Calculated properties

crystal  space group  method  result
Na3In2(PO4)3  C2/c  DFT-r2SCAN  hole mass 4° off the a-axis 8.4 m0; hole effective mass along the b axis 9.5 m0; hole effective mass at 4° from the c* axis 11 m0
barium strontium chromium oxide Ba2SrCr2O8  P1  r2SCAN+U  hole effective mass mh* at 16° from [010] 5.2 m0; hole mass 16° off the bc-plane normal 12 m0; hole effective mass at 11° from the c* axis 20 m0
cesium manganese zirconium iodide CsMnZr6I14  Cmce  r2SCAN+rVV10  hole effective mass along [001] 10 m0; hole effective mass along the b axis 15 m0; mh* along a 26 m0
CsBi(SeO4)2  R-3  DFT-r2SCAN  valence-band hole effective mass within the ab plane 6.8 m0; hole effective mass along [001] 14 m0
strontium aluminum tantalum oxide Sr4AlTaO8  Cmmm  DFT-r2SCAN  mh* along a 0.91 m0; hole effective mass along the b axis 2.0 m0; hole effective mass along [001] 8.2 m0
CaMn2Si4O12  P1  r2SCAN+U  hole effective mass along a direction 10° from [10−1] 4.9 m0; hole effective mass along a direction 8° from [1−11] 9.9 m0; hole effective mass along a direction 25° from [111] 18 m0
Np(IO3)4  P4_2/n  r2SCAN+rVV10  hole effective mass along [001] 21 m0
RuOF3  P2_12_12_1  DFT-r2SCAN  hole effective mass along the b axis 0.51 m0; hole effective mass along [001] 7.7 m0
calcium iron oxide Ca2Fe2O5  Ima2  r2SCAN+U  hole effective mass along [001] 0.41 m0; hole effective mass along the b axis 0.60 m0
V3SIBr6  Cm  r2SCAN+U+rVV10  effective mass of holes in the [10−1] direction 2.2 m0; hole effective mass along the b axis 8.5 m0; hole effective mass at 25° from the c* axis 8.8 m0
AgCd2(PO4)2  P-1  DFT-r2SCAN  mh* along a 1.6 m0
indium titanium bromide In4Ti3Br12  Cm  r2SCAN+U+rVV10  hole effective mass along the b axis 6.0 m0
ordered AgSe0.5S1.5  Cc  DFT-r2SCAN  hole effective mass along the b axis 1.2 m0; hole mass 3° off the a-axis 1.5 m0; hole effective mass at 3° from the c* axis 4.1 m0
cesium thallium copper iodide CsTlCu2I4  I222  r2SCAN+rVV10  hole effective mass along the b axis 4.7 m0; mh* along a 8.8 m0; hole effective mass along [001] 9.8 m0
potassium rhenium fluoride KReF5  C2/c  DFT-r2SCAN  mh* along a 28 m0; hole effective mass along the b axis 38 m0
Cu2TeCl6  R-3  r2SCAN+rVV10  valence-band hole effective mass within the ab plane 7.2 m0; hole effective mass along [001] 11 m0
Pb6Sb6S17  P21212  DFT-r2SCAN  hole effective mass along [001] 2.9 m0; mh* along a 4.2 m0
Na2Rh2GeS6  C2/m  DFT-r2SCAN  hole effective mass along the b axis 1.7 m0; mh* along a 1.9 m0; effective hole mass along the ab-plane normal 3.0 m0
C12H9I2N3Pb  Cc  r2SCAN+rVV10  effective mass of holes in the [101] direction 1.7 m0; hole effective mass along the b axis 3.8 m0; hole effective mass along a direction 13° from [10−1] 4.6 m0
Cs2GeO2S  C2/m  r2SCAN+rVV10  hole effective mass along the b axis 2.0 m0; hole mass 9° off the bc-plane normal 4.6 m0; hole effective mass at 9 degrees from the crystallographic c direction 11 m0
nickel indium fluoride NiInF6  P-1  r2SCAN+U  hole effective mass along a direction 6° from [1−11] 1.2 m0; hole effective mass along a direction 8° from [1−1−1] 3.9 m0; hole effective mass along a direction 16° from [11−1] 5.9 m0
VIBr3  Pmn21  r2SCAN+U+rVV10  hole effective mass along [001] 2.7 m0; hole effective mass along the b axis 8.3 m0; mh* along a 10 m0
Fr2Mn3S4  Ibam  r2SCAN+rVV10  mh* along a 2.2 m0; hole effective mass along the b axis 12 m0; hole effective mass along [001] 30 m0
HfB2O5  P21/c  DFT-r2SCAN  hole effective mass at 16° from the c* axis 2.9 m0; hole mass 16° off the a-axis 5.9 m0; hole effective mass along the b axis 7.3 m0